ThRh2Si2 [I4/mmm]
functional: WC
density of states within about 0.2 eV of the Fermi level: 0.539 states/eV per atom

fluorite-type silica
functional: LDA
remark: doubtful: it includes the strain energy of another functional's geometry
formation energy: -2.1 eV/atom
measured: SiO2 (phase not stated): formation enthalpy -911 kJ/mol (298 K, crystalline)